* tetragonal YB₂C₂ in I4/mcm: DFT-PBEsol volume 10.0 Å³ per atom